Computed values

1. AlMo(BO3)2 [R-3]: r2SCAN+U bulk modulus 210 GPa
2. Ta2PtSe2 [I4/mmm]: r2SCAN+rVV10 bulk modulus 77 GPa